Computed values

optPBE-vdW predicts that CuC6F5 (Cmcm) has a theoretical minimum direct energy gap of 2.831 eV. HSEsol gives S2Se4Ta2W (P3m1, No. 156) a theoretical band gap of 0.0 eV. PBEsol gives Ba2NbO6Sc (Amm2, No. 38) (-1.5% (010) biaxial strain) a lattice parameter a of 8.084 Å, a cell length b of 5.865 Å, a c lattice constant of 5.741 Å, a ρ_calc of 6.205 g/cm^3, a mean NN distance of 2.124 Å and a minimum first-shell distance around Ba of 2.753 Å. r2SCAN predicts that ordered In0.4Ga0.4Al0.2Sb (C2221, No. 20) (+1% (001) biaxial strain) has an atomic volume of 32 Å3/atom. rev-vdW-DF2 predicts that SrLi2Au2Al2 (R-3m) (on the lattice of SrMg2Au2Al2) has a D(E) averaged from about 0.2 eV below to about 0.2 eV above E_F of 0.524 states/eV per atom. WC predicts that GeSe2Sn2Te (Fmm2, No. 42) (remark: doubtful: it includes the strain energy of another functional's geometry) has a ΔH_f of -0.3 eV per atom. r2SCAN gives ordered InFeS0.5Te1.5 (P3m1, No. 156) a D(E) averaged from about 0.2 eV below to about 0.2 eV above E_F of 0.260 states/eV per atom, a spin polarization near the Fermi level of 82.83 % and a maximum atom-resolved spin moment of 2.886 μ_B. r2SCAN+rVV10 predicts that CoHf3SSeTi3 (P-6, No. 174) has a D(E) averaged from about 0.2 eV below to about 0.2 eV above E_F of 0.540 states/eV per atom. HSE06 predicts that Cl4MnSr (P2/m, No. 10) has a net spin moment of 0.8 Bohr magnetons per atom. r2SCAN predicts that SbAsSe (P4/nmm) has a ΔH_f of 0.1 eV per atom. DD-r2SCANH predicts that RbAlP (C2/m) (+1.6% uniaxial strain along [010], other dimensions held) has a theoretical band gap of 1.4 eV. r2SCAN predicts that TiMnRh2 (P4/mmm) (on the lattice of TiMnCo2) has a D(E) averaged from about 0.2 eV below to about 0.2 eV above E_F of 0.332 states/eV per atom, a ⟨v_F⟩ of 4.318 10⁵ m/s, a spin polarization near the Fermi level of 2.66 % and a maximum atom-resolved spin moment of 3.688 μ_B. PBEsol predicts that Ga2AlAs3 (Cm) has an atomic volume of 23 Å3/atom. PET-OMAD-S (machine-learned potential) predicts that Li2SiS2Se (Imm2) (remark: without LO-TO splitting) has a highest phonon wavenumber at q = 0 (without LO–TO splitting) of 579 1/cm. r2SCAN gives Ga6MnNi5 (Immm, No. 71) (+1% (001) biaxial strain) (remark: not the ground state; doubtful: it relaxed to a cell whose proportions differ from the given one's by over 8%) a net spin moment of 0.3 Bohr magnetons per atom. SevenNet-0 (machine-learned potential) predicts that SnHg2F6 (P-62m) has a softest optical mode frequency at q = 0 (negative if unstable) of -25.70 1/cm. LDA predicts that Cl12NiTa2 (P-1, No. 2) has a maximum atom-resolved spin moment of 1.348 μ_B. r2SCAN predicts that FeMn (C2/m, No. 12) has a theoretical band gap of 0.0 eV. r2SCAN gives MgSn4Te5 (I4/m, No. 87) a second-order elastic constant C33 of 110.1 GPa, a second-order elastic constant C44 of 16.91 GPa, a Poisson's ratio (Hill) of 0.243, a v_L (polycrystal) of 3.635 km s⁻¹, a transverse elastic wave velocity in the polycrystal of 2.119 km s⁻¹ and a θ_D^el of 222.0 K. HSE06 predicts that H6LaRh (R-3m, No. 166) has an atomic volume of 9 Å3/atom. PBEsol predicts that O2Pb (I41/amd, No. 141) has a D(E) averaged from about 0.2 eV below to about 0.2 eV above E_F of 0.536 states/eV per atom and an energy relative to the rutile phase of 63.30 meV per atom. HSE06 gives BaFeSbO6 (P312) (spins ferromagnetic) a net spin moment of 0.3 Bohr magnetons per atom. OFR2 gives L12 AgCu3 a D(E) averaged from about 0.2 eV below to about 0.2 eV above E_F of 0.335 states/eV per atom and a ⟨v_F⟩ of 8.861 10⁵ m/s. r2SCAN predicts that FeNi2Pt3 (P1, No. 1) (atomic ordering with P1 symmetry) has a D(E) averaged from about 0.4 eV below to about 0.4 eV above E_F of 0.760 states/eV per atom, a spin polarization near the Fermi level of -55.33 %, a maximum atom-resolved spin moment of 3.396 μ_B and an energy per atom referenced to the C2/m atomic arrangement of -18.10 meV per atom.